Mg3NiO4 [Cmmm, no. 65] | N12-SX | hole conductivity effective mass (directional harmonic mean) 1.901 m0 | largest on-site spin moment 1.688 μ_B
RhNiCuAl2 [P3m1, no. 156], at a pressure of 3 GPa | GGA-PBEsol | density of states N(E) averaged over approximately EF ± 0.2 eV 0.472 states/eV per atom